DFT results

r2SCAN+rVV10 run on YIn(PO4)2 in I-4m2 finished: volume = 11.4 A^3/atom
r²SCAN run on Hf₄BN₂ in Cmcm, no. 63 finished: heat of formation = -1.33 eV per atom
r²SCAN run on Y₃GaO in Pnma, no. 62 finished: heat of formation = -1.55 eV per atom
DD-r2SCANH with spin-orbit coupling run on Cu₂GaBS₄ in I-4, no. 82 finished: DD-r²SCANH Eg(min. direct) − Eg(fundamental) = 0.00 eV
r2SCAN+rVV10 run on AgIn₃P₂Te₂ in P-4m2, no. 115, Co at an interstitial site (remark: with one In atom pushed out of its site) finished: relaxation volume Ω_rel of an interstitial cobalt atom = 0.7 Å³
r2SCAN+rVV10 run on Ca₂CuO₂Br₂ in I4/mmm, no. 139 finished: bulk elastic modulus = 45 GPa
an independent-particle absorption spectrum with spin-orbit coupling (r2SCAN, with HSE06's shift) run on KCuTe in P6₃/mmc, no. 194, gap: HSE06, wavelength: 589, thickness: 500 finished: theoretical SOC-included offset of the absorption edge above Eg = 0.08 eV, refractive index n at 589 nm (with SOC) = 2.84, optical birefringence at λ = 589 nm with spin-orbit interaction = 0.897
r2SCAN+rVV10 run on Hf₅Si₃ in P6₃/mcm, no. 193, (11-22)-oriented surface finished: workfunction = 3.92 eV
r²SCAN run on FeRh₄Si₂ in R-3m, no. 166, (01-15)-oriented surface finished: workfunction = 4.74 eV
r²SCAN run on Ti2AgSi2 in P4/mbm finished: D_calc = 5.65 g/cc, energy of cohesion = 4.78 eV per atom, electronic density of states at the Fermi level N(EF) = 0.531 per eV per atom
r²SCAN run on Ho₂RuIr₃ in P6₃/mmc, no. 194 finished: D_calc = 15.89 g/cc, decomposition energy (negative if stable) = -18 meV atom⁻¹, electronic density of states at the Fermi level N(EF) = 0.75 per eV per atom
r2SCAN+rVV10 run on AgPbCuTe₃ in P2₁/m, no. 11 finished: theoretical Eg = 0.00 eV
HSE run on La₈Ga₇VO₂₄ in P-1, no. 2 finished: D_calc = 7.14 g/cc, decomposition energy (negative if stable) = 13 meV atom⁻¹
r²SCAN run on BiGaTeO₆ in P312, no. 149, (0001)-oriented surface, atoms: as cut, against: SiC finished: semilocal ionization energy = 3.92 eV, E_vac − E_CBM (semilocal DFT) = 1.04 eV
DD-r2SCANH with spin-orbit coupling run on Tl5Ag3(P2S6)2 in C2/c finished: theoretical Eg = 2.74 eV
r²SCAN run on ScPt₂In₂ in Pmmn, no. 59 finished: shear modulus = 37 GPa, Young's modulus E = 101 GPa